Formula & Space group & Method & Remark & Conduction-band effective mass [m_e] \\
\hline
Li2CuPS4 & I-4 & SCAN+rVV10 & doubtful & 0.71 \\